Crystal  Case  Theory  Remark  Result
InP  Sr_In  DD-RSH-CAM  a charge may not be stable; this method missed its lab check on levels  photoluminescence linewidth at room temperature for recombination of a conduction-band electron with the defect in charge state 0 0.32 eV
surface dissociation step CH3N* + * → CH3* + N* on Al/Rh-terminated RhAl(110)  -  harmonic transition-state theory on r²SCAN+rVV10//rev-vdW-DF2  the same calculation in rev-vdW-DF2 missed its lab check on barriers  log10 of the forward rate coefficient in s⁻¹ at 200 °C -7.5; log10 of the forward rate coefficient in s⁻¹ at 300 °C -3.9; log10 of the forward rate coefficient in s⁻¹ at 400 °C -1.4; log10 of the reverse reaction rate per site in s⁻¹ at unit coverages and 300 °C 0.5
hydroxylated monoclinic HfO2(001), with 7.6 bridging OH per nm², after adsorbing 0.9 HCl per nm²  reaction HCl(g) → HCl(surface, split or whole), 1.05 nm² cell  rev-vdW-DF2//r²SCAN+rVV10  not checked against measurements  mean differential reaction energy over the range from zero to this coverage -1.43 eV
1L-PtSe2 on polar 1L-CuInP2Se6  √3×√3 PtSe2 on the Cu-free side of the 1×1 polar layer, rotated 30°, polar layer strained to match and polarized away from the interface  r²SCAN+rVV10  not checked against measurements  binding energy between the layers 17.49 meV/Å²; interlayer spacing d (between the facing atomic planes) 3.150 Å; voltage of the top-side vacuum with respect to the bottom-side vacuum -0.550 V; charge transfer in electrons from the polar layer to PtSe2 5.54 ×10¹² cm⁻²